DFT results

Compound; Symmetry; Case; Method; Remark; E_surf [J/m2]; experiment
Au(111); Fm3̄m; 12.0 Å film; LDA (VWN); doubtful: it includes the strain energy of another functional's geometry; 1.24; Au (Fm-3m): mean surface energy 1.35 J/m² (solid-vapor)
sodium manganese chloride (Na₂MnCl₄); Pbam; (010) facet, 17.6 Å film; BLYP; doubtful: it includes the strain energy of another functional's geometry; 0.23; -
Zr2Au; I4/mmm; (100) surface, 5.0 Å film; PET-OMAD-S (machine-learned potential); -; 1.88; -
rocksalt ClCs(001); Fm3̄m; 3.5 Å film; DFT-PBEsol; -; 0.11; -
Ru-Rh-Al compound RuRhAl₂; P4/mmm; (110) facet, 6.3 Å film; DFT (LDA); doubtful: it includes the strain energy of another functional's geometry; 2.56; -
O₄SiTi(100); Pmn2₁; 8.4 Å film; DFT (LDA); doubtful: it includes the strain energy of another functional's geometry; 1.84; -
AgGe₂InO₆(112̄0); R3̄; 5.2 Å film; AM05; doubtful: it includes the strain energy of another functional's geometry; 0.58; -
D019 Ni₃Sn(0001); -; 8.4 Å film; DFT-r2SCAN; doubtful: it includes the strain energy of another functional's geometry; 1.54; -
PtSn4-type IrSn₄(110); -; 5.6 Å film; PET-OMAD-S (machine-learned potential); -; 0.60; -
Pb2SSe; R3m; (11-20) surface, 8.4 Å film; DFT (LDA); -; 0.44; -
L10 NiPt(110); -; 7.7 Å film; MEAM (force field); -; 2.18; -
CGeSi₂(112̄0); R3m; 5.0 Å film; PET-MAD-S 1.6 (machine-learned potential); -; 0.90; -